Simulation summary

According to vdW-DF3-opt2, orthorhombic As₃GaIn₂ in Imm2 has a volume per atom of 26.7 Å3/atom.
According to hybrid DFT (HSE06), NbPtTl in F-43m (remark: doubtful: it includes the strain energy of another functional's geometry) has an E_f of -0.26 eV per atom.
At the hybrid DFT (HSE06) level, orthorhombic Al₃As₅B₂ in Imm2 (ε_biax = +3% in the (100) plane, all other strains zero) shows a calculated band-gap energy of 1.30 eV.
At the SevenNet-0 (machine-learned potential) level, tetragonal Fe₂TaZr in P4/mmm (in the unit cell of ZrTaRu₂) shows a lowest zone-center optical phonon frequency (negative if imaginary) of 58.74 1/cm.